Simulation summary

substitutional Ti (Ni site) at the (011) twin boundary of NiSi in the MnP structure (solute concentration per unit boundary area: 3.01 nm⁻²) was studied in r2SCAN + Landauer transport (remark: this method missed its lab check on pure metals' clean boundaries; the functionals differ widely on the added resistance; may not be converged), where its RA_doped − RA_clean equals -0.17 fΩ m², its RA product equals 1.67 fΩ m², its electron reflection coefficient R (mean) equals 48.5 % and its area-normalised Landauer conductance, G/A equals 0.2905 ×10¹⁵ S/m².

An unsupported Ø 0.94 nm nanowire with [111] axial orientation, made of cubic OsSi (Pm-3m, cubic) (longitudinal transport at 300 K, one 28-atom Os14Si14 unit per period) was studied in r2SCAN (remark: not checked against measurements), where its ballistic conductance equals 6.52 G₀, its ballistic conductance per unit area equals 0.723 ×10¹⁵ S/m², its bulk-normalized ballistic conductance per area equals 1.54 and its fraction of bulk conductivity at the same constant scattering time equals 0.494.